Calculated properties

crystal	symmetry	case	functional	result	measured
Co₂Zr₉S₆	P6̄2m	-	r2SCAN	total magnetic moment per atom 0.00 μB per atom	-
Zr₁₆Cd₅Ga₅N₈	R3m	(0001) surface plane	r2SCAN	E_vac − EF 4.29 eV	-
Ba₂CdZrO₅	Ima2	-	r2SCAN	calculated energy band gap 2.45 eV	-
Rb₈Na₃InAl₄F₂₄	Pm3̄m	-	r2SCAN	volume 15.1 Å³/atom	-
Fe₄BeGeB₂	I4/mcm	-	r2SCAN	density ρ 7.07 g/cm^3; energy above the lowest-energy combination of other phases 66 meV/atom; cohesive energy (E_coh) 4.99 eV atom⁻¹; density of states at the Fermi level 0.23 per eV per atom	-
Fe₂WAl	Fm3̄m	-	r2SCAN	volume 12.8 Å³/atom	-
PbPa₂O₆	P3̄1m	-	r2SCANh	calculated minimum direct band gap 3.89 eV; density ρ 8.28 g/cm^3; energy above the lowest-energy combination of other phases 136 meV/atom	-
2H-BaCoO3	P63/mmc	-	r2SCAN+U	calculated minimum direct band gap 1.44 eV	-
B4AsP3	P63mc	-	HSE06	calculated minimum direct band gap 1.58 eV; calculated SOC-corrected band gap 1.54 eV	-
Mg₃Mo₇O₂₄	P2₁	(001) surface plane, on: anion, u: Mo 1.0	r2SCAN+U with 1 eV on Mo	anion-site hydrogen adsorption energy ΔE_ads -2.05 eV	-
CaAg6O8	Fm-3m	-	r2SCAN	elastic shear modulus 23 GPa; tensile modulus 65 GPa	-
Cu₅Sb₂	R3̄m	-	r2SCAN	elastic shear modulus 7 GPa; tensile modulus 21 GPa	-
K₃TlNbO₃F₃	I4mm	-	r2SCAN+rVV10	volume 17.0 Å³/atom	-
W₃Al	P4/mmm	(110) surface plane	the study of adsorption in HSE06 (starting from r2SCAN's structures)	H adsorption energy (HSE06) -1.03 eV	-
Mg₃Rh₆Ga₂Bi	I4/mmm	-	r2SCAN	incompressibility 73 GPa	-
ZnScGaTiO₆	P1̄	-	r2SCAN	static dielectric constant ε0 17.5	-
BaLaSc₆Au₈Ge₈	P3	(0001) surface plane	r2SCAN	surface formation energy 0.91 J m-2	-
TiNb₂Co₂NiSi₃	Pnma	(011) surface plane, spin-paired calculation	r2SCAN	surface formation energy 2.67 J m-2	-
rhenium ditelluride	P1̄	-	r2SCAN+rVV10	density ρ 9.36 g/cm^3; energy above the lowest-energy combination of other phases 64 meV/atom; cohesive energy (E_coh) 4.35 eV atom⁻¹	ReTe2 (orthorhombic, Pbca): density 9.712 g/cm³ (X-ray density)
BiPd2Te2	P63/mmc	(0001) surface	r2SCAN	E_vac − EF 5.03 eV	-
ordered Rb₁.₅Na₀.₅Mg₃SnO₆	C2/m	-	r2SCAN	volume 12.1 Å³/atom	-
Y₂Os₃Ir	R3̄m	-	r2SCAN	volume 17.9 Å³/atom	-
TaPd₁₂Al₃	P4/mmm	(112) surface plane	r2SCAN	E_vac − EF 4.51 eV	-
ordered Ge₀.₇₅Si₀.₂₅	P3m1	-	HSE06	calculated energy band gap 0.69 eV	-